At the r2SCAN+rVV10 level, the reaction MoF6 → MoF5* + F* (opening one of the surface's Si-N bonds) on NH$_2$/NH-terminated amorphous Si$_3$N$_4$ (4.3 NH$_2$/nm², 4.3 NH/nm²) (surface cell area 1.16 nm²) (remark: one patch of a glass that a learned potential made; the slab has a lower form) shows a Mo–N separation at the saddle point for the bond that forms of 2.09 Å, a F–Si separation at the saddle point for the bond that forms of 2.17 Å, a Mo–F separation at the saddle point for the bond that breaks of 2.04 Å, a N–Si separation at the saddle point for the bond that breaks of 1.86 Å and a lower bound on the magnitude of the imaginary vibrational frequency at the transition state of 114 cm⁻¹.